We ran r²SCAN ΔSCF on Si(Hf)–N(O) in monoclinic HfO₂ (#14) (charge -1, on the O site with 4 Hf at 2.14 to 2.25 Å, atom: Hf with 6 O at 2.07 to 2.27 Å and 1 N at 2.30 Å, 2.3 Å from the defect) (remark: such values missed their lab check, which had only other elements; the frozen core may make Hf's shifts 10 to 20% too large) and found that its core-level Hf 4f binding-energy shift (relative to the perfect crystal) is -0.41 eV, its initial-state part of the Hf 4f shift (relative to the perfect crystal) is -0.35 eV and its final-state (screening) part of the Hf 4f shift (relative to the perfect crystal) is -0.06 eV.
When an added Hf atom (bonded to 6 O at 1.96 to 2.55 Å; 1.0 Å into the amorphous SiO2 from the interface) at interstitial Hf (charge +2; 1.0 Å into the amorphous SiO2 from the interface) in a stack of monoclinic HfO2(001) on amorphous SiO2 is calculated with PBEsol ΔSCF on HSE06 geometries (remark: atoms' shifts narrowly missed their lab check; one small model of the interface; includes a wider rearrangement of the stack; atoms move off their sites; the frozen core made Hf's shifts 21% too large in test molecules; includes this model's interface dipole), the core-level Hf 4f binding-energy shift (relative to the mean line inside the monoclinic HfO2 without the defect) is 1.14 eV, the initial-state part of the Hf 4f shift (relative to the mean line inside the monoclinic HfO2 without the defect) is 0.96 eV and the final-state (screening) part of the Hf 4f shift (relative to the mean line inside the monoclinic HfO2 without the defect) is 0.18 eV.